Simulation summary

ReI3 (P21/m), W substituting for Re (7-fold site), 1 in 6 by rVV10 → net spin moment of the cell 1 μB, largest spin moment on one atom 0.162 μB
triclinic BaCdP2O7 (P-1, no. 2), N on the O site (site 2 of 7), 1 in 28 by r²SCAN+D3(BJ) → net spin moment of the cell 1 μB, largest spin moment on one atom 0.557 μB
trigonal W2CrSe4Te2 (P3m1, no. 156), neutral vacant Se site (site 3 of 4), 36-atom cell by optB88-vdW → net spin moment of the cell 0.000 μB, largest spin moment on one atom 0.000 μB
rock-salt TaC, Fe on the Ta site, 1 in 16 by PBEsol (remark: doubtful) → net spin moment of the cell 2.562 μB
orthorhombic ordered Mg0.5Zn0.5O (C222, no. 21), neutral vacant Mg site (site 2 of 2), 24-atom cell by LDA → net spin moment of the cell 2 μB, largest spin moment on one atom 0.479 μB
trigonal Ge2Si (P31m, no. 157), Mn on the Si site, 1 in 12 by MS2 (remark: doubtful) → net spin moment of the cell 3.041 μB
α-SrSiO3 (C2/c, no. 15), Au on the Si site (site 2 of 2), 1 in 6 by MS0 → net spin moment of the cell 1 μB, largest spin moment on one atom 0.322 μB
monoclinic Ti3VO6 (Pm, no. 6), neutral vacant O site (site 6 of 6), 30-atom cell by HSE06 (remark: doubtful) → net spin moment of the cell 1 μB, largest spin moment on one atom 1.952 μB
monoclinic K2Li2ThS4 (C2/m, no. 12), P on the S site (next to 1 Li), 1 in 16 by TASK → net spin moment of the cell 1 μB, largest spin moment on one atom 0.348 μB
monoclinic CaFeSbO5 (C2/c, no. 15), Cd on the Fe site, 1 in 4 by TM → net spin moment of the cell 2 μB, largest spin moment on one atom 0.869 μB
rhombohedral Ag2CoSn3Se8 (R-3m, no. 166), neutral Se antisite on the Ag site, 28-atom cell by HSE06 → net spin moment of the cell 0.992 μB, largest spin moment on one atom 1.020 μB
clinopyroxene CoGeO3, neutral Ge antisite on the Co site (site 2 of 2), 40-atom cell by PBEsol → net spin moment of the cell 21 μB, largest spin moment on one atom 2.543 μB
rhombohedral MgZn6S6Se (R3m, no. 160), neutral vacant Zn site (site 6 of 6), 42-atom cell by LDA (remark: doubtful: the moment doesn't fit the electron count, so bands are partly filled on this k-mesh) → net spin moment of the cell 1.026 μB, largest spin moment on one atom 0.185 μB
Na2YTlBr6 (R3), Co substituting for Tl, 1 in 4 by vdW-DF-cx → net spin moment of the cell 2 μB, largest spin moment on one atom 1.898 μB
cubic CaSiF6 (Fm-3m, no. 225), neutral vacant Ca site, 32-atom cell by TASK → net spin moment of the cell 2 μB, largest spin moment on one atom 0.202 μB
rhombohedral ordered CoGe0.5Si0.5 (R3, no. 146), Zn on the Ge site (site 2 of 2), 1 in 8 by PBEsol → net spin moment of the cell 1.916 μB, largest spin moment on one atom 0.300 μB
orthorhombic GeAl2O4 (Ama2, no. 40), Cd on the Al site, 1 in 12 by MS0 → net spin moment of the cell 1 μB, largest spin moment on one atom 0.351 μB
monoclinic Cu2Ti3O8 (C2/m, no. 12), Zr on the Ti site (site 1 of 2), 1 in 6 by WC (remark: not the ground state) → net spin moment of the cell 0.003 μB, largest spin moment on one atom 0.001 μB
monoclinic La3NTe3 (C2/m, no. 12), P on the Te site (next to 5 La and 1 Te), 16.7% P by PBEsol → net spin moment of the cell 1 μB, largest spin moment on one atom 0.307 μB
cubic MnZnCr4S8 (F-43m, no. 216), neutral vacant S site (next to 3 Cr and 1 Zn), 28-atom cell by rMS-RPBEl → net spin moment of the cell 14 μB, largest spin moment on one atom 4.232 μB
tetragonal YGe2NbO8 (I-4m2, no. 119), Fe on the Ge site (site 1 of 2), 1 in 6 by WC (remark: doubtful) → net spin moment of the cell 4 μB
RbCrSnSe4 (Pm), neutral Se vacancy (site 3 of 4), 28-atom cell by PBEsol → net spin moment of the cell 12 μB, largest spin moment on one atom 2.928 μB
Na2GeHfSe4 (P2/m), In substituting for Ge, 1 in 4 by r²SCAN (remark: doubtful) → net spin moment of the cell 0.334 μB, largest spin moment on one atom 0.060 μB
cubic Mg3N2, Ge on the N site (site 2 of 2), 1 in 16 by LDA → net spin moment of the cell 1 μB, largest spin moment on one atom 0.634 μB
orthorhombic Na2Te2O7 (Imma, no. 74), N on the O site (3-fold site), 1 in 28 by PBEsol → net spin moment of the cell 1 μB, largest spin moment on one atom 0.582 μB
orthorhombic BaO6Cl2 (Fdd2, no. 43), S on the Cl site, 1 in 8 by PBEsol → net spin moment of the cell 1 μB, largest spin moment on one atom 0.145 μB
rhombohedral CaTiF6 (R-3, no. 148), Ta on the Ti site, 1 in 4 by PBEsol (remark: doubtful) → net spin moment of the cell 1 μB
Cd3Ga2HfO8 (P1), Cu substituting for Cd (site 3 of 3), 1 in 6 by PBEsol (remark: doubtful: it relaxed to a cell whose proportions differ from the given one's by over 8%) → net spin moment of the cell 1 μB, largest spin moment on one atom 0.568 μB
monoclinic ordered In2S1.5Se1.5 (Cm, no. 8), P on the Se site (site 2 of 3), 1 in 9 by r²SCAN → net spin moment of the cell 1 μB, largest spin moment on one atom 0.543 μB
orthorhombic Sc3GaO6 (Cmc2_1, no. 36), Cd on the Ga site, 1 in 4 by r²SCAN → net spin moment of the cell 1 μB, largest spin moment on one atom 0.339 μB
monoclinic YBiO3 (C2/c, no. 15), Sn on the Bi site, 1 in 8 by r²SCAN → net spin moment of the cell 1 μB, largest spin moment on one atom 0.142 μB
L12 Pd3Sn, Mg on the Sn site, 1 in 8 by LDA (VWN) (remark: doubtful) → net spin moment of the cell 0.000 μB